Q: What does PBEsol+D3 give for a neutral Sb antisite on the Bi site (SbBi) (site 1 of 3) in a sheet of Bi3SbTe6 (supercell size: 20 atoms, reference: pure elements) (remark: doubtful: it includes the strain energy of another functional's geometry)?
A: The formation energy is 0.29 eV.

Task: estimate the vdW-DF-C09 result for a 2D form of rhombohedral BN (thickness of 2 layers) (remark: doubtful).
Answer: ionization energy 5.89 eV

Q: What does DFT (PBE) give for In4Ca4SbAs3 [#160] (remark: doubtful: it includes the strain energy of another functional's geometry)?
A: The energy of mixing from CaInSb and CaInAs in the R3m structure is 8.020 meV/atom.

Task: estimate the DFT (PBE) result for Ta3NbO8 [#123] (remark: doubtful).
Answer: density of states within about 0.4 eV of the Fermi level 0.870 states/eV per atom

Q: What does DFT-LDA give for a (11-20)-oriented surface of GaInNAs [#160] (d_slab = 3.6 Å)?
A: The ionization energy is 5.35 eV.

Task: estimate the DFT (PBE) result for a neutral Se vacancy (VSe) (next to 4 Cd) in ZnCd3S2Se2 [#156] (supercell size: 32 atoms, reference: pure elements) (remark: doubtful: it includes the strain energy of another functional's geometry).
Answer: formation energy 2.01 eV

Task: estimate the PBE+D3(BJ) result for a 2D form of MoWSe4 [#12] (1 layer thick).
Answer: electron affinity 3.65 eV

Q: What does DFT (r2SCAN) give for a (1 0 0)-oriented surface of AuSrSi3 [#107] (d_slab = 8.9 Å)?
A: The work function is 3.80 eV.

Task: estimate the MACE-MPA-0 (machine-learned potential) result for a neutral Zn antisite on the Ni site (ZnNi) (next to 8 Fe and 4 Ni) in ZnNi3Fe2 [#47] (supercell size: 36 atoms, reference: pure elements).
Answer: formation energy 0.21 eV

Q: What does PBE+D3(BJ) give for a Fe dopant on a Mo site (FeMo) (next to 6 Se) in Mo2SSe3 [#156] (site fraction 1/8)?
A: The lattice constant a is 3.244 Å, the lattice constant c is 12.51 Å, the mean distance from the doped site to its 6 nearest neighbours is 2.445 Å and the change in volume per atom is -0.436 %.

Q: What does DFT (PBE) give for Sn3WS8 [#166]?
A: The elastic constant C33 is 95.78 GPa, the elastic constant C44 is 22.68 GPa and the Poisson's ratio (Hill average) is 0.245.

Task: estimate the DFT (PBEsol) result for the (001) surface of CoNi2Si6 [Immm] (11.3 Å film).
Answer: mean distance to the nearest neighbour 2.294 Å, distance between the film's outermost nuclei 9.475 Å and shortest distance between two atoms 2.250 Å

Task: estimate the DFT (PBEsol) result for a (0 1 0)-oriented surface of SnSiO4 [#7] (d_slab = 16.0 Å).
Answer: mean distance to the nearest neighbour 1.684 Å, distance between the film's outermost nuclei 13.99 Å and shortest distance between two atoms 1.607 Å

Q: What does DFT (PBE) give for the (11-20) surface of InAl2P2As [P3m1] (8.0 Å film) (remark: doubtful: it includes the strain energy of another functional's geometry)?
A: The surface energy is 0.67 J/m2.

Task: estimate the DFT (PBE) result for alpha-Al2O3 [#167].
Answer: elastic constant C44 131.6 GPa, Poisson's ratio (Hill average) 0.238, longitudinal speed of sound in a polycrystal 10.51 km/s, transverse speed of sound in a polycrystal 6.157 km/s and elastic Debye temperature 986.1 K
Experimentally, it has a C44 of 147.4 GPa (α), a Poisson's ratio of 0.27 (hexagonal, single crystal), a longitudinal speed of sound of 10.52 km/s (corundum, ceramic), a transverse speed of sound of 6.373 km/s (corundum, polycrystal, 298 K, ultrasonic interferometry) and a Debye temperature of 1030 K (corundum, from elastic constants, from room-temperature mean sound velocity).

Q: What does PET-OMat-S (machine-learned potential) give for ZnTlY3P4 [#215]?
A: The volume is 30.4 Å³/atom.